InAl₂Sb₃ [Cm, no. 8] (50% unlike-species pairs, Cm ordering) was studied in GGA-PBE, where its volume equals 32 Å^3/atom. Mg₃Al₂O₆ [R3m, no. 160] was studied in SevenNet-l3i5 (machine-learned potential), where its lowest optical phonon frequency at Γ (imaginary shown as negative) equals 83.60 1/cm. lanthanum hexaboride [Pm3̄m, no. 221] was studied in PET-MAD-S 1.6 (machine-learned potential), where its bulk modulus B equals 126 GPa. Measurements on LaB6 (Pm-3m) find a bulk modulus of 163.2 GPa (single crystal, 300 K, from measured elastic constants, sound velocity). Within GGA-PBEsol, AlGaB₂P₄ [P4̄2m, no. 111] is found to have an E_form of -0.2 eV/atom.